DFT-r2SCAN predicts that tetragonal Cd1 Ir1 Sc2 (space group No. 123) has a magnetic moment per atom of 0.0 μ_B/atom.